Calculated properties

Formula & Space group & System & Theory & Bader charge of the Ni atom in charge state +1 [e] \\
\hline
zincblende indium(III) arsenide & No. 216 & $\mathrm{Ni_{i}}$ & r2SCAN+rVV10 & 0.14 \\